Calculated properties

BaNiSbSn [Cmcm] by r2SCAN (remark: without LO-TO splitting) -> highest optical phonon frequency at Γ 202 1/cm
ordered PbSi0.25Ge0.75 [P3m1] by HSE06 (remark: without LO-TO splitting) -> highest optical phonon frequency at Γ 343 1/cm
BiCdInMg [Pmmm], [001] axis strained uniaxially by -1.6% by PBEsol (remark: without LO-TO splitting) -> highest optical phonon frequency at Γ 174 1/cm
CsFH [C2/m] by PBEsol (remark: without LO-TO splitting) -> highest optical phonon frequency at Γ 4047 1/cm
AuInPd2 [P4mm] by HSE06 (remark: without LO-TO splitting) -> highest optical phonon frequency at Γ 171 1/cm
Ag2BeS4Sn [I-42m] by HSE06 (remark: without LO-TO splitting) -> highest optical phonon frequency at Γ 547 1/cm
Hg7S4Se3 [R3m] by r2SCAN (remark: without LO-TO splitting) -> highest optical phonon frequency at Γ 272 1/cm
AgGaZr4 [I422] by HISS (remark: without LO-TO splitting) -> highest optical phonon frequency at Γ 272 1/cm